Computed values

Formula; Symmetry; Functional; Remark; Mixing enthalpy with respect to P42/mnm TiO2 and P42/mnm HfO2 [meV/atom]
HfTiO4; I41md; HSE06 hybrid DFT; doubtful: it includes the strain energy of another functional's geometry; 20.97
Hf3TiO8; Immm; PBEsol0; doubtful: it includes the strain energy of another functional's geometry; 21.82